Si (space group No. 227), Si primary knock-on atom (PKA), PKA coordinated by 4 Si, 144-atom supercell, 0 K, recoil direction [-0.04 -0.73 1], 35° from the direction to a bonded neighbor, impact parameter 0.6 Å with the Si atom 3.8 Å ahead
functional: r2SCAN molecular dynamics
remark: not checked against measurements; may be too low, as the damage wasn't relaxed; from the kinematics of one head-on collision with a free atom
kinematic threshold energy Eth of incident H ions for any lasting lattice damage: 194 eV
kinematic threshold energy Eth of incident He ions for any lasting lattice damage: 59.5 eV
kinematic threshold energy Eth of incident B ions for any lasting lattice damage: 32.4 eV
kinematic threshold energy Eth of incident F ions for any lasting lattice damage: 27.0 eV
kinematic threshold energy Eth of incident Ar ions for any lasting lattice damage: 26.8 eV
kinematic threshold energy Eth of incident As ions for any lasting lattice damage: 32.8 eV

SiC (space group No. 216), C primary knock-on atom (PKA), PKA coordinated by 4 Si, 184-atom supercell, 0 K, recoil direction [0.32 -0.48 1], 26° from the direction to a bonded neighbor, impact parameter 0.8 Å with the Si atom 1.7 Å ahead
functional: r2SCAN molecular dynamics
remark: not checked against measurements; from the kinematics of one head-on collision with a free atom
kinematic threshold energy Eth of incident H ions for any lasting lattice damage: 131 eV
kinematic threshold energy Eth of incident He ions for any lasting lattice damage: 49.9 eV
kinematic threshold energy Eth of incident B ions for any lasting lattice damage: 37.5 eV
kinematic threshold energy Eth of incident F ions for any lasting lattice damage: 39.4 eV
kinematic threshold energy Eth of incident Ar ions for any lasting lattice damage: 52.6 eV
kinematic threshold energy Eth of incident As ions for any lasting lattice damage: 78.5 eV